* elementary step MoO2Cl2* → MoOCl2* + O* on CO-covered Mo(110) with 7.1 preadsorbed CO per nm², 1.12 nm² cell: RPBE//rev-vdW-DF2 (remark: the top lies below the separated reactants or products) transition-state energy relative to the gas-phase reactant -1.11 eV, coverage-induced shift of the transition-state energy from its clean-surface value, both relative to the gas phase 1.69 eV
* Ge(100)-(2×1), OH + H on every dimer, non-alternating (all OH on the same side of the dimer row), reaction O-H* + TiCl4 → O-TiCl3* + HCl (first ligand exchange), 1.28 nm² cell: HSE06-D3(BJ)//r2SCAN+rVV10 with a ωB97M-V cluster correction (remark: not checked against measurements) adsorption energy before reaction, E(adsorbed) − E(separated) -1.33 eV, energy of the separated products relative to the separated reactants -0.77 eV, reaction energy ΔE, separated reactants → adsorbed products (before desorption) -1.02 eV, energy of desorption of the gaseous product 0.25 eV
* silicon oxycarbide (amorphous, 9 at% C, 0 at% H, model formula Si42C10O64), reaction Si-O + H2S → Si-SH + H-O of one molecule with one Si-O bond, at one 1.68 Å bond picked for a low transition state, with the attacked Si bonded to 3 O and 1 C, and the leaving O to 2 Si at an angle of 125° to the bond: r2SCAN on r2SCAN+rVV10 geometries (remark: not checked against measurements; the glass is a bond-switching model) encounter complex energy relative to the infinitely separated molecule and glass -0.18 eV
* fluorinated m-HfO2(-111) slab with 18.3 F atoms per nm² of surface, Si atom (bonded to H and 3 C) of intact adsorbed SiHMe3, coverage 0.76 per nm²: r2SCAN on r2SCAN+rVV10 geometries (remark: the surface is metastable, as it has a lower form; a bond of the surface opens) ground-state Bader charge of Si 2.75 e, Bader charge of Si with the core hole (hole charge included) 1.78 e, core-hole-induced increase in the adsorbate's Bader electron count (overestimates CT) 0.12
* polar Pca2₁ HfO2 with cation-site fractions of 3.12% Mg and 3.12% W, stress-free, one quasi-random Hf30MgWO64 cell: r2SCAN tr(ε^S)/3 (static, relative) 22.5, static dielectric tensor component ε_11 at fixed strain, with 1 along the long axis a 19.8, ε_22(0), electronic plus ionic, at fixed strain 24.3, ε_cc(0) at fixed strain, c being the polar axis 23.4
* (Y, W) co-doped monoclinic ZrO2 (P21/c) with 6.25% Y and 3.12% W on the cation sites, stress-free, one quasi-random Zr29Y2WO64 cell: r2SCAN+rVV10 ⟨Z*⟩ of Y 3.99 e, ⟨Z*⟩ of Zr 5.31 e, ⟨Z*⟩ of W 6.73 e, ⟨Z*⟩ of O -2.64 e
* amorphous InGaZnO4, O atom (bonded to 2 In and 1 Ga; 3.49 Å from the defect) at an O vacancy with one H 3.5 Å away (charge -1; as H on metal; the missing O was bonded to 3 In and 1 Ga; the metals nearest to the vacant site are In at 1.6 Å, In at 1.8 Å, In at 2.2 Å, Zn at 3.5 Å and Ga at 3.6 Å): HSE06 on r2SCAN geometries (remark: such values missed their lab check; a learned potential made the glass; metals trap two of the electrons, and in HSE06 such forms are almost never as stable as charge +1) C_Q (e²qQ/h) of ¹⁷O 5.39 MHz
* rutile SnO2(110) hydroxylated to 4.7 terminal OH and 4.7 bridging OH per nm², C atom (in C2H6GaO; bonded to 3 H and C) of the adsorbed product of the step O-GaEt2* + H2O → O-GaEt(OH)* + C2H6 (earlier: GaEt3 binds at O-H and loses Et as C2H6), coverage 0.78 per nm²: PBEsol ΔSCF on r2SCAN+rVV10 geometries (remark: not checked against measurements; the product may have lower forms) C 1s BE shift from TEGa vapor (reference atom: C bonded to 3 H and C) -0.60 eV
* a-Ga-Zn-O (cation ratio Ga:Zn = 2:1), Zn atom (bonded to 4 O; to 5 O without the defect; 3.93 Å from the defect) at an O vacancy (charge 0; the missing O was bonded to 3 Ga; nearest metals Ga at 1.3 Å, Ga at 1.8 Å, Ga at 2.9 Å, Zn at 3.4 Å and Ga at 3.5 Å): r2SCAN (remark: not checked against measurements; a learned potential made the glass; includes a lasting rearrangement of the glass; with the core hole its sign may differ) initial-state Zn 1s core-level binding energy shift relative to the Zn average in the defect-free film 0.62 eV, Zn 1s binding energy shift in the initial-state approximation, relative to the same atom without the defect 0.79 eV
* a-InGaZnO (In:Ga:Zn = 2:1:3), O atom (bonded to 4 Zn; 3.16 Å from the defect) at an O vacancy (charge +2; the missing O was bonded to 1 Ga and 3 Zn; nearest metals Zn at 2.3 Å, Zn at 2.4 Å, Zn at 2.6 Å, Ga at 3.0 Å and Zn at 3.4 Å): HSE06 on r2SCAN geometries (remark: such values missed their lab check; a learned potential made the glass) C_Q (e²qQ/h) of ¹⁷O -3.47 MHz
* amorphous GeSe2, reaction Ge-Se + H2S → Ge-SH + H-Se of one molecule with one Ge-Se bond, at one 2.39 Å bond picked as typical, with the attacked Ge bonded to 4 Se, and the leaving Se to 2 Ge at an angle of 80° to the bond, before the molecule comes: r2SCAN+rVV10 (remark: a learned potential made the glass) net atomic charge on the attacked Ge (Bader) 1.00 e, Bader charge of the leaving selenium -0.51 e
* Mg-doped wurtzite BeO with Mg on 41.7% of cation sites, stress-free, one quasi-random Be28Mg20O48 cell, uniform polarization reversal through the layered hexagonal structure: HSE06 on r2SCAN+rVV10 geometries calculated VBM–CBM gap (at the transition state) 5.94 eV
* a-Ga-Zn-O (cation ratio Ga:Zn = 1:2), Ga atom (with a share of the trapped electrons; neighbours O at 1.88, 1.90 and 1.91 Å; nearest metal Zn at 2.42 Å; 4.68 Å from the defect) at interstitial H (charge -1; as a hydroxyl; nearest metals Ga at 2.5 Å, Zn at 2.6 Å, Zn at 2.7 Å, Zn at 2.8 Å and Ga at 2.8 Å): r2SCAN ΔSCF (remark: not checked against measurements; a learned potential made the glass; metals trap two of the electrons, and in HSE06 such forms are almost never as stable as charge +1; without the cell's charged background, about 0.2 eV higher per unit of positive charge) ΔE_B(Ga 2p) with respect to the pristine-film Ga average -0.51 eV
* substitutional Sn on an Ga site near the amorphous HfO2/amorphous InGa3Zn2O8 interface, 0.4 Å into the amorphous InGa3Zn2O8 from interface 2, at a site bonded to 4 O: HSE06 (remark: one site in one model; one charge is only metastable; the glass itself may hold the carrier; not converged with the cell's size; this method missed its lab check) charge transition level above the a-InGa3Zn2O8 VBM for -1 → 0, at the fixed geometry of the initial charge state 1.65 eV, E(q = 0, geometry of q = -1) − E(q = 0, relaxed geometry) 1.25 eV, 1D configuration coordinate offset ΔQ, charge states 0/-1 3.9 amu^½ Å
* lone Zr adatom on a suspended h-BN sheet, one layer thick, with a tetravacancy of one N and its three neighbours, its 6 edge atoms each saturated with one H: r2SCAN+rVV10 (remark: not checked against measurements; assumes that the spin changes freely) penetration barrier through the sheet from the landing site 1.06 eV
* gaseous ReBr5, name: rhenium pentabromide: binary-encounter-Bethe (BEB) theory on Hartree-Fock orbitals with an ωB97M-V threshold (remark: not checked against measurements; its ionization threshold is unsure) k_iz (Maxwellian, T_e = 2 eV) 6.8e-16 m³/s, k_iz (Maxwellian, T_e = 3 eV) 5.6e-15 m³/s
* gaseous Mo(NtBu)2, name: bis(tert-butylimido)molybdenum: B2GP-PLYP-D3(BJ)//ωB97X-D3(BJ) (remark: not checked against measurements; a ground state's spin is unsure; spin-contaminated; this method's vertical and adiabatic electronic energies are in an impossible order, so at least one is poor) adiabatic IE 6.45 eV
* CH2N(ads) → CH2(ads) + N(ads) on Al-terminated D023-ZrAl3(110): harmonic transition-state theory on rev-vdW-DF2 (remark: this method missed its lab check on barriers) 200 °C forward rate constant, log10(k/s⁻¹) -0.2, 300 °C forward rate constant, log10(k/s⁻¹) 2.2, 400 °C forward rate constant, log10(k/s⁻¹) 3.9, log10 of the reverse rate constant in s⁻¹ at 300 °C, per site at unit coverages -4.0
* the reaction Ru(dmbd)(CO)3* → Ru(CH3C(CH2)C(CH2)CH2)(CO)3* + H* on Ru(10-15) precovered with 1.2 dmbd per nm², 1.69 nm² cell, dmbd: 2,3-dimethylbutadiene: optB88-vdW//rev-vdW-DF2 (remark: the same calculation in rev-vdW-DF2 missed its lab check on clean surfaces' barriers; an adsorbed state may be short-lived) transition-state energy relative to the adsorbed reactant 1.05 eV
* 4H-SiC, fluorine at an interstitial site next to substitutional vanadium on the silicon site, in its lowest form at each charge: r2SCAN (remark: not checked against measurements) lowest eigenvalue of the elastic dipole tensor in charge state 0 (positive for lattice expansion) 14.2 eV, intermediate eigenvalue of the elastic dipole tensor in charge state 0 (positive for lattice expansion) 14.9 eV, P_1 in the 0 charge state (elastic dipole principal values ordered P_1 ≥ P_2 ≥ P_3, positive for dilatation of the crystal) 16.6 eV
* CaSi (Cmcm), antisite disorder, long-range order parameter 0.75, where 1 is ordered and 0 random: PBEsol (remark: the lattice partly rebuilt itself on relaxing; a cell changed shape, which a film might not allow) atomic RMSD from ideal lattice sites 0.85 Å, largest eigenvalue of the strain tensor relative to the volume-matched perfect crystal, in any cell, accurate to within 2 points 3.2 %
* wurtzite AlN, substitutional gallium on the aluminum site next to substitutional calcium on the aluminum site, charge 0, spin 1/2, about C1 symmetry, nucleus: Ca with 5 N at 2.18 to 2.92 Å, part of the defect, 2.22 Å from the atom with the most spin: r2SCAN on HSE06 geometries ⁴³Ca quadrupolar coupling constant C_Q -3.73 MHz, Voronoi atomic spin population ρ 0.046 electrons
* β-Ga2O3 (C2/m) with Pb on 1.67% of the Ga sites (6.3×10²⁰ cm⁻³), periodic array of neutral dopants, site beside 6 O, at the undoped r2SCAN lattice, site symmetry m, no spin-orbit coupling: r2SCAN (remark: not checked against measurements; another form is close in energy, and other methods may prefer it) calculated centroid of the majority-spin Pb s-derived in-gap level, measured from the valence band maximum 2.17 eV, calculated bottom of the majority-spin Pb s level in the gap above the valence band edge 2.05 eV, calculated upper edge of the majority-spin lead s level in the band gap above the valence-band maximum 2.20 eV, occupation of the majority-spin Pb s level in the band gap 100 %, Pb weight of the majority-spin Pb s gap level 37 %
* clean silver (111) surface, ordered monolayer of the carboxylic acid C12H24O3 (R-COOH → RCOO* + ½ H2, R = 11-hydroxyundecyl), 5.56 molecules per nm², 2 per cell: optB88-vdW on rev-vdW-DF2 geometries (remark: not checked against measurements) reaction energy per molecule relative to the uncoated surface and gas-phase molecules (negative = favorable) -1.81 eV
* layered hexagonal phase of AlN containing calcium at 8.33% and tin at 8.33% of the cation sites, constrained to stay flat, stress-free, one quasi-random Al40Ca4Sn4N48 cell: HSE06 on r2SCAN+rVV10 geometries (remark: this method missed its lab check) calculated VBM–CBM gap (counting any defect levels) 3.19 eV
* gaseous IrH2I(CO)3: ωB97X-D3(BJ) net dipole moment 3.83 D
* oxygen interstitial (O_i) in the vicinity of the Al2O3–4H-SiC(0001) interface, 0.4 Å into the amorphous Al2O3 from interface 2, the C face, (000-1), of 4H-SiC against Al2O3, bonded to 1 C + 2 Si at charge +2, bonded to 1 Al + 1 C at charge -2: HSE06 (remark: one site in one model; its depth differs with its charge; this method missed its lab check) trap energy E_T − E_V for the +2/0 transition, with E_V of 4H-SiC 0.21 eV, ε(+2/0) relative to the conduction band minimum of 4H-SiC, measured downward 2.93 eV, (+2/0) charge transition level above the VBM of amorphous Al2O3 2.61 eV, (+2/0) charge transition level below the CBM of amorphous Al2O3 2.82 eV
* 2H-phase MoTe2 (P63/mmc) with 2.08% C-for-Te substitution (dopant concentration 5.4×10²⁰ cm⁻³), bulk layered crystal, periodic array of neutral dopants, at the undoped r2SCAN+rVV10 lattice, no spin-orbit coupling: LAK on r2SCAN+rVV10 geometries (remark: not checked against measurements; other states lie between the host-like edges) calculated HOMO–LUMO gap of the doped supercell over the sampled k-points 0.736 eV
* oxygen interstitial in the subsurface region of tetragonal MoSi2(112) (Si-terminated), the most weakly bound atom of an adsorbed layer of 9.7 O atoms/nm² (8 per cell), with the others left on the surface, most stable site 2.15 to 4.3 Å deep: rev-vdW-DF2 (remark: the layer reconstructs the surface, and other reconstructions may be lower) height of the oxygen atom over the uppermost atoms of the pristine surface -2.97 Å, shortest d(O–Si) 1.69 Å, shortest d(O–Mo) 2.08 Å, distance d_O–O to the nearest neighbouring O of the overlayer 3.88 Å, QTAIM charge of O -1.41 e
* NbC (Fm-3m), vacancy-mediated rhodium diffusion, on Nb's site, paired with a vacancy of Nb: r2SCAN Bader charge on Rh in the most stable configuration 0.56 e, local magnetic moment on Rh in the most stable configuration 0 μB, ΔV_rel (ground state) -4.5 Å³, shortest Rh–C interatomic distance in the most stable configuration 2.17 Å
* complex formation step Ag(C2H2N3)(H2O) + C2H2N3⁻ ⇄ Ag(C2H2N3)2⁻ + H2O in aqueous medium, ligand, in any protonation state: 1,2,4-triazole: PBE0-D3(BJ)/SMD//B3LYP-D4 with 12 explicit outer waters (remark: the same calculation in ωB97M-V/SMD missed its lab check; the method's mean absolute error on like measurements is 3.3 log units) log10 of the association constant at 25 °C 6.1
* O-deficient, K-doped monoclinic Hf0.5Zr0.5O2 (P21/c), 6.25% of cation sites holding K and 4.69% of O sites empty for charge neutrality, stress-free, one quasi-random Hf15Zr15K2O61 cell: PBEsol (remark: not checked against measurements) tr(ε_∞)/3 4.94